Calculated properties

Compound, Space group, System, Method, Remark, Result
Y4PoTe3, Pm-3m, -, r2SCAN+SOC, -, cell volume per atom 29.9 Å^3/atom
wurtzite BP, P6_3mc, "substitutional chromium on the boron site (Cr_B), 1 in 36", r2SCAN+rVV10, -, net μ_spin per cell 3 μ_B; maximum atom-resolved spin moment 2.448 μ_B
rhombohedral InAgSe2, R-3m, "substitutional cobalt on the silver site (Co_Ag), 1 in 7", PBEsol, -, substitutional energy 0.54 eV
monoclinic Sn2PtLa, P2_1/m, -, optB88-vdW, -, DOS near E_F (about ±0.4 eV) 0.390 states/eV per atom
(10-10)-oriented hexagonal SnHgCa surface, P6_3mc, 4.2 Å film, r2SCAN+SOC, -, calculated bandgap 0.00 eV
orthorhombic Nb3Ti13, Amm2, -, BEEF-vdW, -, DOS near E_F (about ±0.4 eV) 1.460 states/eV per atom
monoclinic Ga3InSe3S, Pm, "sheet, 2 layers", r2SCAN+D4, doubtful, electron affinity 4.06 eV
scheelite-type VYO4, -, "substitutional indium on the yttrium site (In_Y), 1 in 4", HSE06, -, cell length a 4.979 Å; lattice parameter c 11.17 Å; avg. dopant–NN distance (8 neighbors) 2.316 Å; relative change in volume per atom -1.798 %